{"formula": "bare NiAl(110)", "case": "F atom (bonded to C; one of 3 alike) of intact adsorbed CF3, coverage 1.08 per nm²", "xc": "r2SCAN+rVV10", "remark": "at best metastable, as a reacted form is lower", "fluorine–carbon bond length [angstrom]": 1.36, "vertical position with respect to the top non-H surface atom prior to adsorption [angstrom]": 2.8}
{"formula": "Ge(OH)₃-NHGe(OH)₃ in water", "case": "initial state, bond at the dash not yet attacked", "xc": "ωB97M-V/SMD//B3LYP-D4", "Wiberg bond index of the Ge–N bond to the leaving group": 0.82, "IAO charge on the central Ge atom [e]": 1.75, "charge of the departing N atom in the intrinsic atomic orbital basis [e]": -1.10, "HOMO energy [eV]": -10.398, "lowest unoccupied MO energy (orbital may be spatially diffuse) [eV]": 0.372}
{"formula": "SiHI₃(ads) on TiSi(210) (Si-term., b < c < a)", "xc": "r2SCAN+rVV10//rev-vdW-DF2", "remark": "the same calculation in rev-vdW-DF2 missed its lab check; an adsorbate has partly split; some starts fell apart, so it may be short-lived", "adsorption energy ΔE_ads (exothermic negative) [eV]": -2.09, "formation energy E_f with respect to gaseous HI, SiH₄ and H₂ [eV]": -4.19}
{"formula": "gaseous CHCl⁺", "case": "doublet, cation of: chloromethylene", "xc": "ωB97X-D3(BJ)", "vibrational zero-point energy [eV]": 0.321}
{"formula": "gas-phase dissociative ionization e⁻ + SiMe2Cl2 → SiMe2Cl + Cl⁺ + 2 e⁻", "xc": "CCSD(T)//ωB97X-D3(BJ)", "remark": "not checked against measurements", "thermodynamic threshold energy at 0 K [eV]": 17.83}
{"formula": "hydroxylated wurtzite ZnO(0001) surface with 5.6 OH per nm² in bridge sites", "case": "reacted H2S (split into SH (on Zn) and H (on O)), adsorbed at a surface density of 0.92 × 10¹⁴ per cm²", "xc": "r2SCAN on r2SCAN+rVV10 geometries", "remark": "the slab has an unscreened polarization field; other products may be lower", "adsorbate-induced VL shift vs. the surface before adsorption [eV]": 1.03}
{"formula": "bare NiSi(010), in the setting Pnma, whose b is the shortest axis", "case": "F atom (bonded to Si of the surface) of reacted MoF6 (split into F4Mo (on Ni and Si) and 2 × F (on Si)), coverage 0.89 per nm²", "xc": "RPBE ΔSCF on r2SCAN+rVV10 geometries", "remark": "its lab check passed, but had no case like this; the thin slab distorts; the surface is metastable, as it has a lower form; other products may be lower", "BE(F 1s) relative to the Fermi edge with single-line experimental calibration [eV]": 684.96}
{"formula": "reaction Ni(CO)(N₂)(g) + e⁻ → Ni(N₂)⁺(g) + CO(g) + 2e⁻", "xc": "r2SCAN-D4//ωB97X-D3(BJ)", "remark": "not checked against measurements", "thermodynamic threshold energy at 0 K [eV]": 10.30}
{"formula": "SiH₂Cl₂ on the Si-terminated C49-TiSi₂(021) surface (a < c < b)", "xc": "optB88-vdW//rev-vdW-DF2", "remark": "the same calculation in rev-vdW-DF2 missed its lab check; some starts fell apart, so it may be short-lived", "adsorption energy ΔE_ads (exothermic negative) [eV]": -0.41, "formation energy E_f with respect to gaseous HCl, SiH₄ and H₂ [eV]": -2.06}
{"formula": "bare Ru(0001)", "case": "reaction Ru(PhEt)(Et-chd) → Ru(PhEt)* + Et-chd* (Ru(PhEt)(Et-chd) = (1-ethyl-1,4-cyclohexadiene)(ethylbenzene)ruthenium) at a full inhibitor layer of (dimethylamino)trimethylsilane (bound by SiMe3(NMe2) → SiC5H14N* + ½ H2; 1.9 per nm²), 1.57 nm² cell, gas at 10 Pa", "xc": "transition-state theory on r2SCAN+rVV10", "remark": "not checked against measurements; from a constrained structure, not a true saddle; the inhibitors move aside, over an unknown barrier; with estimated vibrations", "kB T² d ln k/dT for the reaction from the adsorbed state at 250 °C [eV]": 2.24, "log10 of the forward prefactor in s⁻¹ at 250 °C, with the adsorbed state as the initial state": 15.0, "log10 k_fwd (k_fwd in s⁻¹, adsorbed reactant) at 250 °C": -6.6, "log10 γ (γ = reaction probability per collision) at 250 °C": -23.5}
{"formula": "H-terminated Si₀.₅Ge₀.₅(100)-(2×1) (one H per dimer atom) after addition of 1.6 HCl per nm²", "case": "recoil ejection of GeH2 from the surface, kick along the outward normal to the group GeH2 as a whole, which has 1 Ge-Ge and 1 Ge-Si bonds to the surface and whose Ge lies 1.82 Å below the highest atom, 1.22 nm² cell at 0 K", "xc": "r2SCAN molecular dynamics", "remark": "not checked against measurements", "estimated outward kinetic energy Ek retained by GeH₂ after ejection by a recoil of 5.786 eV [eV]": 0.25, "estimated outward kinetic energy Ek retained by GeH₂ after ejection by a recoil of 6.419 eV [eV]": 1.02}
{"formula": "stepped 4H-SiC(0001̄) surface with bilayer steps, H-terminated except at the reaction site", "case": "reaction H(g) + CH3* → CH2* + H2(g) (abstraction by a radical) at a surface Si atom at a step's edge, H on an adjacent Si, 2.62 nm² surface cell", "xc": "transition-state theory on HSE06-D3(BJ)//r2SCAN+rVV10", "remark": "r2SCAN+rVV10 missed its lab check on barriers; a barrierless path may exist", "log10 of the reaction rate per free site in s⁻¹ from the gas at 1 Torr and 1100 °C": 4.6, "log10 of the reaction rate per free site in s⁻¹ from the gas at 1 Torr and 1350 °C": 4.8, "log10 of the reaction rate per free site in s⁻¹ from the gas at 1 Torr and 1600 °C": 4.9}